- titanium nickel silicide (TiNi4Si2) in P42/mnm, tetragonal: DFT (r2SCAN) unscreened plasma frequency 2.14 eV, root-mean-square Fermi velocity 1.80 ×10⁵ m/s, ρ_0λ product 21.5 ×10⁻¹⁶ Ω m², minimum unscreened plasma frequency 1.86 eV, largest principal value of ω_p 2.60 eV, resistivity–mean free path product along the best axis 15.9 ×10⁻¹⁶ Ω m²
- CrTeI in Pmmn, orthorhombic: r2SCAN+rVV10 Cr-site V_zz 2.66 ×10²¹ V/m², electric field gradient asymmetry η at the chromium nucleus 0.42, size of the Cr NMR quadrupolar coupling C_Q 9.64 MHz, highest NQR transition frequency for Cr 4.96 MHz, Te-site V_zz -8.99 ×10²¹ V/m², electric field gradient asymmetry η at the tellurium nucleus 0.62
- NaBi(SO4)2 in P21/m: DFT (r2SCAN) splitting of the top two valence bands 0.00 eV
- Mg5Au2 in Ibam: DFT (r2SCAN) nearest-neighbour Mg–Au distance 2.74 Å
- sodium dysprosium palladium oxide (NaDyPd6O8) in Pm-3, cubic: DFT (r2SCAN) ε′(633 nm) 0.83, absorptive part ε_2 of the complex permittivity for 633 nm light 13
- BaRh2IrGa4 in R-3m: DFT (r2SCAN) λ_dip (reflectance) 400 nm, dip reflectance 40 %
- PdCrSbO6 in P42nm: r2SCAN+U average Pd Bader charge 1.60 e, average Cr Bader charge 1.95 e, average Sb Bader charge 3.09 e, average O Bader charge -1.11 e
- Y2Co2GeSiC in Cm, monoclinic: DFT (r2SCAN) elastic stiffness constant C46 6.9 GPa
- K2HgTiS4 in I-4: hybrid DFT (HSE06) calculated direct band gap 2.07 eV, calculated energy gap including spin-orbit interaction 1.99 eV, calculated lowest direct energy gap with spin–orbit effects 2.06 eV
- K6IrF12 in R-3: DFT (r2SCAN) total magnetic moment per atom 0.16 μ_B/atom
- CrAmOS2 in C2/m, monoclinic: DFT (r2SCAN) valence band edge splitting ΔE_v between spin channels 0.31 eV, spin splitting between the conduction band edges 0.72 eV
- Sr3La2Co4FeO15 in P1, triclinic: r2SCAN+U slope of ln(magnetic moment) vs. ln(volume) 0.49, bulk modulus under hydrostatic loading 157 GPa